- LaAu3Al4 [P4/mmm, tetragonal]: DFT (r2SCAN) width of hyperbolic range 0.00 eV, mean interband ε2 from 800 to 2500 nm 28
- Co4NiRh2Pt2 [C2/m, monoclinic]: DFT (r2SCAN) field gradient Vzz (Ni) 1.53 ×10²¹ V/m², field gradient's asymmetry (Ni) 0.36, quadrupole coupling size (Ni) 6.00 MHz, highest NQR line (Ni) 3.06 MHz, field gradient Vzz (Rh) -1.52 ×10²¹ V/m², field gradient's asymmetry (Rh) 0.47
- CsIF8 [P4/nmm, tetragonal]: hybrid DFT (HSE06) calculated band gap 4.07 eV
- SnBr4·5H2O [C2/c, monoclinic]: r2SCAN+rVV10 electron mass (at 7° from [10−1]) 0.40 m_e, electron mass (along b) 1.0 m_e, electron mass (at 22° from the normal to the ab plane) 1.3 m_e
- NbV4Mn5 [P4/mmm, tetragonal]: DFT (r2SCAN) electrons per atom (filled shells, Nb 4d) 4.5, band centre from the Fermi level (filled shells, Nb 4d) -1.94 eV, electrons per atom (filled shells, V 3d) 3.9, band centre from the Fermi level (filled shells, V 3d) -1.94 eV, electrons per atom (filled shells, Mn 3d) 5.8, band centre from the Fermi level (filled shells, Mn 3d) -2.45 eV
- CsEuTe3O8 [P-1]: DFT (r2SCAN) effective density of valence states at 300 K 2.1e+20 per cm³, distance to the next valence band of its spin 0.04 eV, distance to the valence top of the other spin 0.17 eV
- Y3PdGa5 [P-62m, hexagonal]: DFT (r2SCAN) permittivity at 633 nm (ε1) 3.4, permittivity at 633 nm (ε2) 27
- Sc2Zn5Ga [Cmcm, orthorhombic]: DFT (r2SCAN) formation energy -0.37 eV per atom
- CsLiAc2S4 [Cmcm, orthorhombic]: r2SCAN+rVV10 nearest neighbours (Li–S) 2.45 Å, nearest neighbours (Ac–S) 2.92 Å, nearest neighbours (Cs–S) 3.57 Å
- NaPbYF6 [P42nm, tetragonal]: hybrid DFT (HSE06) calculated band gap 6.59 eV
- BiIr4S8 [C2/m, monoclinic]: DFT (r2SCAN) absorption of a small sphere in water (400 to 700 nm) 6.9 μm²/μm³, absorption of a small sphere in water (700 to 1350 nm) 1.4 μm²/μm³
- Na2CePrSe4 [P2/m]: r2SCAN+rVV10 electron density of states mass 1.3 m_e, effective density of conduction states at 300 K 3.6e+19 per cm³, distance to the next conduction band of its spin 0.00 eV, hole density of states mass 28 m_e, effective density of valence states at 300 K 3.7e+21 per cm³, distance to the next valence band of its spin 1.46 eV
- Sc2Se [P-3m1, trigonal]: DFT (r2SCAN) nearest neighbours (Sc–Se) 2.71 Å
- Ni2SbAs [Pbcm, orthorhombic]: DFT (r2SCAN) permittivity at 633 nm (ε1) -10, permittivity at 633 nm (ε2) 14
- Rb3LaU2S6 [C2/m, monoclinic]: r2SCAN+rVV10 electrons per atom (filled shells, Rb 4p) 6.0, band centre from the valence band top (filled shells, Rb 4p) -12.44 eV, electrons per atom (filled shells, La 5d) 1.7, electrons per atom (filled shells, La 4f) 0.2, band centre from the valence band top (filled shells, La 4f) -3.11 eV, electrons per atom (filled shells, U 6d) 2.0
- LiTl2InF6 [Fm-3m, cubic]: DFT (r2SCAN) electron density of states mass 1.4 m_e, effective density of conduction states at 300 K 4e+19 per cm³, distance to the next conduction band 1.33 eV, hole mass 1.9 m_e, hole density of states mass 9.3 m_e, effective density of valence states at 300 K 7.1e+20 per cm³